We ran HSE06 on r2SCAN geometries on an In atom (bonded to 5 O; to 6 O without the defect; 2.19 Å from the defect) at an O vacancy (charge +2; the missing O was bonded to 3 In and 1 Ga; nearest metals Ga at 2.2 Å, In at 2.2 Å, In at 2.3 Å, In at 2.6 Å and Ga at 3.4 Å) in amorphous InGaZnO4 (remark: such values missed their lab check, which had only other elements; a learned potential made the glass) and found that its ¹¹⁵In C_Q is 205 MHz.